Calculated properties

Co₃Ga₂Al₂ in R3̄m; r²SCAN; volumetric swelling on hydrogen uptake: 3.2 %; average binding energy Eb of H inserted into the lattice voids: -0.10 eV; inserted H per f.u.: 2; ΔE vs. competing phases (H-filled host): 93 meV per atom; volume increase per H atom: 1.4 Å^3